Calculated properties

| Crystal | Symmetry | System | Theory | Result |
|---|---|---|---|---|
| rhombohedral IrAlF6(10-10) slab | No. 148 | film thickness 7.1 Å | LDA | electron affinity (EA) 6.7 eV |
| orthorhombic ScIrGa2 | No. 63 | - | HSE06 | calculated band gap Eg 0.0 eV |
| tetragonal LaYInGa(110) slab | No. 99 | film thickness 13.0 Å | r²SCAN | average nearest-neighbor distance 3.153 Å; geometric slab thickness excluding atomic radii 10.81 Å; shortest interatomic distance 3.052 Å |
| cubic MgPdAuZn(110) slab | No. 216 | film thickness 13.3 Å | rMS-RPBEl | E_vac − EF 4.2 eV |